Computed values

Compound & Case & Method & Remark & Initial-state O 1s core-level binding energy shift relative to the O average in the defect-free film [eV] & ΔEB(O 1s, initial state) with respect to the same site in the defect-free cell [eV] \\
\hline
a-InGaZnO4 at a low density of 5.24 g/cm³ & O atom (bonded to 1 In and 2 Zn; 3.53 Å from the defect) at interstitial H (charge +1; as a hydroxyl; nearest metals Zn at 2.7 Å, Zn at 2.7 Å, Zn at 2.7 Å, Zn at 3.5 Å and In at 3.8 Å) & r²SCAN & not checked against measurements; a learned potential made the glass; without the cell's charged background, about 0.2 eV higher per unit of positive charge; with the core hole its sign may differ & -0.19 & 0.04 \\